{"formula": "ordered GaTe₀.₇₅Se₀.₂₅", "sg": "Pm, no. 6", "xc": "MS-B86bl", "remark": "doubtful", "electron band mass [mₑ]": 0.09}
{"formula": "Li3Zn", "sg": "I4/mmm", "xc": "hybrid DFT (HSE06)", "theoretical VBM–CBM gap [eV]": 0.0}
{"formula": "AlV₃Nb₂", "sg": "R-3m, no. 166", "case": "biaxial ε_∥ = -1.2%, (11-20) plane", "xc": "DFT-LDA", "theoretical VBM–CBM gap [eV]": 0.0}
{"formula": "palladium monogermanide (PdGe)", "sg": "P4/nmm, no. 129", "xc": "DFT (PBEsol)", "density of states within about 0.2 eV of the Fermi energy [states/eV per atom]": 0.220, "Fermi velocity averaged over the Fermi surface [10⁵ m/s]": 7.987, "Drude plasma energy ħω_p averaged over directions [eV]": 5.406, "free-carrier plasma energy in the ab plane [eV]": 5.165, "unscreened plasma frequency along c [eV]": 5.859, "ρ × λ (directional average) [10⁻¹⁶ Ω m²]": 17.12}
{"formula": "AgNiTi₂", "sg": "P4/mmm, no. 123", "xc": "rSCAN", "volume [A^3/atom]": 15}
{"formula": "SnCuYS₃", "sg": "Ama2, no. 40", "xc": "DFT (PBEsol)", "hole effective mass m_h* harmonically averaged over directions [mₑ]": 0.668}
{"formula": "Ca₂SrBaP₂O", "sg": "I4mm, no. 107", "case": "-1% axial strain in the [001] direction", "xc": "DFT (PBEsol)", "lowest zone-centre optic mode frequency (negative when imaginary) [cm⁻¹]": 80.19}
{"formula": "Ba2LaTaO6", "sg": "C2/m", "case": "-1% biaxial strain in the (001) plane", "xc": "DFT (PBEsol)", "lowest zone-centre optic mode frequency (negative when imaginary) [cm⁻¹]": 75.76, "average ε_∞": 4.748, "direction-averaged n(0)": 2.179}
{"formula": "ScGeO", "sg": "P4/nmm, no. 129", "xc": "DFT (r2SCAN)", "volume [A^3/atom]": 14}
{"formula": "CdAg₄", "sg": "Immm, no. 71", "xc": "hybrid DFT (HSE06)", "formation enthalpy [eV atom⁻¹]": 0.0}
{"formula": "ordered Nb₀.₅Ta₀.₅S₁.₅Te₀.₅", "sg": "P3m1, no. 156", "case": "at the lattice parameters of NbVS₃Te", "xc": "rVV10", "density of states within about 0.2 eV of the Fermi energy [states/eV per atom]": 0.997}
{"formula": "AgPtBa₂N", "sg": "P4/mmm, no. 123", "xc": "SevenNet-0 (machine-learned potential)", "remark": "without LO-TO splitting", "top zone-centre optical mode [cm⁻¹]": 1145}
{"formula": "ZrNbAl4", "sg": "F-43m", "xc": "r2SCAN+rVV10", "volume [A^3/atom]": 17}
{"formula": "TaNb₂TiC₄", "sg": "Pmmm, no. 47", "xc": "r2SCAN-L", "theoretical VBM–CBM gap [eV]": 0.0}
{"formula": "ordered IrPTe₀.₇₅S₀.₂₅", "sg": "R3, no. 146", "xc": "hybrid DFT (HSE06)", "formation enthalpy [eV atom⁻¹]": -0.7}
{"formula": "ScLu₂Li₃Se₆", "sg": "P-31m, no. 162", "xc": "TASK", "theoretical VBM–CBM gap [eV]": 2.4}
{"formula": "CoCs₂Cl₅F", "sg": "I4mm, no. 107", "xc": "DFT (r2SCAN)", "net magnetization [Bohr magnetons per atom]": 0.1}
{"formula": "BaSr", "sg": "Pm-3m", "xc": "r2SCAN+D4", "density of states within about 0.2 eV of the Fermi energy [states/eV per atom]": 1.466, "Fermi velocity averaged over the Fermi surface [10⁵ m/s]": 2.599}
{"formula": "SrO₃", "sg": "Aea2, no. 41", "case": "strained +4.5% in shear between [100] and [010]", "xc": "r2SCAN+D4", "low-frequency dielectric constant": 9}
{"formula": "CuCdGaS3", "sg": "Cm", "case": "-1.5% biaxial strain in the (001) plane", "xc": "PET-OMAD-S (machine-learned potential)", "remark": "without LO-TO splitting", "top zone-centre optical mode [cm⁻¹]": 367}
{"formula": "SnInLi₆", "sg": "P-6m2, no. 187", "xc": "DFT (r2SCAN)", "volume [A^3/atom]": 19}
{"formula": "ordered Sn₀.₃₇₅Si₀.₁₂₅Ge₀.₅", "sg": "Amm2, no. 38", "xc": "DFT (PBEsol)", "remark": "without LO-TO splitting", "top zone-centre optical mode [cm⁻¹]": 332}
{"formula": "Sc₂MgB₆", "sg": "P6/mmm, no. 191", "xc": "DFT (PBEsol)", "theoretical VBM–CBM gap [eV]": 0.0}
{"formula": "AgAuCaMg", "sg": "F-43m, no. 216", "xc": "DFT (r2SCAN)", "volume [A^3/atom]": 21}